With r2SCAN+rVV10, we obtain for MoN2Sn (Ima2, #46) a crystallographic density Dx of 7.21 g/cm^3, a formation energy ΔEcp relative to the most competing phases of 22 meV per atom, an energy of cohesion of 5.12 eV/atom and a density of states at the Fermi level of 0.09 per eV per atom. Calculations on Nb2OTe2 (P4/mmm) with r2SCAN+rVV10 yield a maximum atomic magnetic moment μ_max of 0.37 μB, a magnetisation μ0M of 0.00 T, a Fermi-level spin polarization magnitude of 0.00 % and a min(E_non-FM) − EFM of -7 meV per magnetic atom. Calculations on InN2Y (R-3m, #166) with DFT (r2SCAN) yield a magnetization M of 0.00 μ_B/atom. With hybrid DFT (HSE06), we obtain for NbVS4 (Pmma) a theoretical band-gap energy of 0.00 eV. With r2SCAN+rVV10, we obtain for AgInTe4Zn2 (I-4, #82) an incompressibility of 49 GPa. Calculations on BeF7LiTi (R3, #146) with DFT (r2SCAN) yield a magnetization M of 0.00 μ_B/atom. With DFT (r2SCAN), we obtain for the BFeIr2(20-21) surface (P63/mmc, #194) a surface energy σ of 2.24 J/m2. Calculations on BiCaCl2O4P (P-1, #2) with r2SCAN+rVV10 yield an incompressibility of 37 GPa. With DFT (r2SCAN), we obtain for As4Ba3CuLa (Pc, #7) a crystallographic density Dx of 5.32 g/cm^3, a formation energy ΔEcp relative to the most competing phases of 41 meV per atom and an energy of cohesion of 4.07 eV/atom. With DFT-LDA, we obtain for the (10-12) surface of ThPH (P63/mmc) a surface energy σ of 1.56 J/m2. Calculations on CaPTeY (R3m, #160) with r2SCAN+rVV10 yield a shear modulus of 42 GPa and an elastic modulus of 102 GPa. Calculations on O6RhSc3 (Ia-3, #206) with r2SCAN+rVV10 yield an E_form of -3.15 eV/atom. With r2SCAN+rVV10, we obtain for As4Ni5 (P21/m, #11) a magnetization M of 0.00 μ_B/atom. Calculations on Fe4S3 (I4/mmm, #139) with r2SCAN+rVV10 yield a crystallographic density Dx of 5.31 g/cm^3, a formation energy ΔEcp relative to the most competing phases of 205 meV per atom, an energy of cohesion of 4.38 eV/atom and a density of states at the Fermi level of 0.65 per eV per atom. With DFT (r2SCAN), we obtain for Nb2Cu2B (P4/mbm) an E_form of -0.14 eV/atom. With r2SCAN+rVV10, we obtain for Te5Ti4 (P-1, #2) (spin polarisation off) a V/N of 23.5 Å^3/atom.